| Formula | Space group | Case | Method | Remark | Result |
|---|---|---|---|---|---|
| BaRu2BP | No. 107 | neutral vacant B site (Va_B), 25-atom cell | TM | - | density of electronic states g(E) within roughly 0.4 eV on either side of the Fermi level 0.574 states/eV per atom |
| Mg3ScZr2 | No. 12 | neutral vacant Mg site (Va_Mg) (next to 8 Mg, 2 Sc and 2 Zr), 36-atom cell | PBEsol | - | density of electronic states g(E) within roughly 0.4 eV on either side of the Fermi level 0.947 states/eV per atom |
| LaYSeS | No. 160 | neutral vacant S site (Va_S), 28-atom cell | MS-PBEl | - | density of electronic states g(E) within roughly 0.4 eV on either side of the Fermi level 0.504 states/eV per atom |
| B11 TiAu | P4/nmm | As substituting for Ti, 1 in 16 | HSE06 | - | density of electronic states g(E) within roughly 0.4 eV on either side of the Fermi level 0.373 states/eV per atom |
| Ta2Pd9Ni | No. 123 | - | optPBE-vdW | - | density of electronic states g(E) within roughly 0.4 eV on either side of the Fermi level 0.662 states/eV per atom; spin polarization near the Fermi level -26.74 %; maximum spin magnetic moment on a single atom 0.479 μ_B |
| Si2CGe | No. 26 | Pb on the Si site (Pb_Si) (site 1 of 4), 1 in 16 | r²SCAN | doubtful: the cell, or its vacuum, may be too small for this result | density of electronic states g(E) within roughly 0.4 eV on either side of the Fermi level 0.102 states/eV per atom |
| Hf6Fe5Ni | No. 71 | - | HSE06 | - | density of electronic states g(E) within roughly 0.4 eV on either side of the Fermi level 0.393 states/eV per atom |
| ordered Ge0.125Si0.875 | No. 166 | - | HSE06 | - | density of electronic states g(E) within roughly 0.4 eV on either side of the Fermi level 0.378 states/eV per atom |
| Ti3Sn | No. 221 | Ga on the Ti site (Ga_Ti), 1 in 24 | SG4 | - | density of electronic states g(E) within roughly 0.4 eV on either side of the Fermi level 1.409 states/eV per atom |
| Nb2Ru3In | P4/mmm | neutral In vacancy, 24-atom cell | r²SCAN | - | density of electronic states g(E) within roughly 0.4 eV on either side of the Fermi level 0.712 states/eV per atom |
| AgBrCl | - | neutral vacant Ag site (Va_Ag) in a sheet, 36-atom cell | r2SCAN+D3(BJ)-ATM | - | density of electronic states g(E) within roughly 0.4 eV on either side of the Fermi level 0.694 states/eV per atom |
| Ti4GeC2P | P-6m2 | neutral Ti vacancy (site 1 of 2), 32-atom cell | r2SCAN+SOC | - | density of electronic states g(E) within roughly 0.4 eV on either side of the Fermi level 0.431 states/eV per atom |